monoclinic MoCu intermetallic (No. 11) by LDA -> density of states within about 0.2 eV of the Fermi level 0.536 states/eV per atom, mean Fermi velocity 4.594 10⁵ m/s
Na2CaGeCl6 (R3), -1.5% biaxial strain in the (0001) plane by GGA-PBEsol -> theoretical smallest direct gap 4.015 eV
trigonal ScAg2InO4 (scandium silver indium oxide) (No. 164) by r²SCAN -> theoretical band gap 1.26 eV
monoclinic LaCN2F (No. 11) by GGA-PBEsol -> static dielectric constant 13.8